Crystal, Symmetry, System, Functional, Result
La4O3S3, P2/m, under 6 GPa, DFT (PBEsol), CBM effective mass 0.83 m₀
NbMo3S8, P-6m2, +1.5% biaxial strain in the (0001) plane, PBE+D3(BJ), atomic volume 18.0 Å³/atom
Si2GeC, Cm, at 16 GPa, DFT (PBEsol), density of states within about 0.2 eV of the Fermi energy 0.194 states/eV per atom
Mg2CdZn2O5, R3m, "under biaxial strain of +2.25% in the (10-10) plane, other dimensions fixed", DFT (PBE), CBM effective mass 0.18 m₀